At the LAK on r²SCAN geometries level, a Zn atom (bonded to 5 O at 1.99 to 2.19 Å) in amorphous InGaZnO4 (cooled at 3 K/ps) (defect-free, quenched sample 8) (remark: such values missed their lab check; a learned potential made the glass) shows a nuclear quadrupole coupling constant C_Q of ⁶⁷Zn of -16.8 MHz.